Fe₂Co₃Sn (P4/nmm)
functional: r2SCAN
volume: 12.7 Å³/atom

SrO₂(1̄12) surface (P1)
functional: r2SCAN
surface energy σ: 0.44 J m-2

LiC10 (Cmmm)
functional: r2SCAN
net magnetization: 0.00 μB/atom

CuO (Cc)
functional: r2SCAN+U
largest atomic magnetic moment: 0.66 μB
μ_0M_s: 0.00 T
E(lowest non-FM order) − E(FM): -28 meV per magnetic atom
expt.: CuO (C2/c): ordered moment 0.65 μB (for Cu)